Calculations on BVS4 (100) (No. 82) (d_slab = 10.1 Å) with PET-OMat-S (machine-learned potential) yield a surface energy of 0.15 J/m².
Calculations on a neutral aluminum vacancy (site 1 of 6) in Al3PAs2 (No. 156) (36-atom host supercell) with DFT (PBE) yield a mean outward shift of the defect site's first shell of neighbours of -0.014 Å and a largest shift of a host atom of 0.238 Å.
With DFT-LDA, we obtain for a neutral silicon vacancy in Ru4Pb3Si (No. 146) (32-atom host supercell) a net spin moment of the cell of 0.016 μB and a largest spin moment on one atom of 0.002 μB.
With DFT (PBE), we obtain for the (100) surface of Nb2Mo3 (C2/m) (6.5 Å film) a work function of 4.02 eV.
With DFT (PBE), we obtain for PbCdTe2 (10-10) (No. 166) (d_slab = 7.8 Å) a surface energy of 0.22 J/m².
Calculations on MoW2O9 (No. 65) with PET-MAD-S 1.6 (machine-learned potential) (remark: doubtful: the cell and its end members may not have kept one structure) yield an energy of mixing from WO3 and MoO3 in the P6/mmm structure of 4.993 meV/atom.
Calculations on MoRu3 (0001) (No. 194) (d_slab = 8.6 Å) with DFT (PBE) yield a work function of 4.65 eV.
In the lab, MgO (Fm-3m) shows a mean surface energy of 1 J/m² (298 K, in vacuum or inert gas). With r2SCAN meta-GGA, we obtain for MgO (110) (No. 216) (d_slab = 21.2 Å) a surface energy of 1.54 J/m².
Calculations on Ce3ZrO8 (No. 221) with DFT (PBE) yield a mean electron mass of 6.24 electron masses.
Calculations on phosphorus incorporated on the tellurium sublattice (site 1 of 2) in ordered MoS0.5Se0.5Te (No. 156) (substituted fraction x = 1/8) with PET-OMAD-S (machine-learned potential) (remark: doubtful: it includes the strain energy of another functional's geometry) yield a substitution energy of -0.05 eV.
Calculations on a neutral Se vacancy in Cd2SeS (P-4m2) (32-atom cell, from the pure elements) with PET-MAD-S 1.6 (machine-learned potential) yield a defect formation energy of 3.05 eV.
Calculations on LaAsTe (010) (No. 62) (d_slab = 8.3 Å) with PET-OMat-S+D3(BJ) (machine-learned potential) yield a surface energy of 1.09 J/m².